DFT results

| formula | symmetry | system | functional | result |
|---|---|---|---|---|
| Cs2TeF4Cl2 | I4/mmm | - | Hartree-Fock+SOC | computed band gap 9.97 eV |
| monoclinic ZnWS4 | C2/c | - | r2SCAN+rVV10 | shear modulus (Hill average) 11.98 GPa; Young's modulus (Hill average) 32.15 GPa; Poisson's ratio (Hill average) 0.342 |
| Li3H3As2 | Pm | - | PET-OMat-S (machine-learned potential) | lowest optical phonon at the zone centre (negative if imaginary) -206.9 cm⁻¹ |
| rhombohedral SnZrCl6 | R-3 | ε_[0001] = -0.8%, uniaxial | LDA | lowest optical phonon at the zone centre (negative if imaginary) 52.83 cm⁻¹ |
| monoclinic BaAu2Sb2 | P21/m | - | PBEsol | volume 25.8 Å³/atom |
| tetragonal Al2SiO | I-42d | - | TASK | density of states within about 0.2 eV of the Fermi level 0.045 states/eV per atom |
| cubic CaLaPdAu | F-43m | - | HSE06 | computed band gap 0.00 eV |
| trigonal BaMgSbH | P3m1 | - | AFQMC | cohesive energy 3.071 eV/atom |
| BeCdSe2 | Cm | - | mBEEF | volume 22.4 Å³/atom |
| Ar | P63/mmc | at 3 GPa | HSE06+D3 | volume 28.7 Å³/atom |
| cubic MgY3N | Pm-3m | - | OFR2 | energy of formation -0.84 eV/atom |
| double perovskite Ba2ScSbO6 | - | +2.25% biaxial strain parallel to (001), zero out-of-plane strain | N12 | energy relative to the unstrained cell 13.90 meV/atom; mean in-plane stress, positive in tension 7.196 GPa |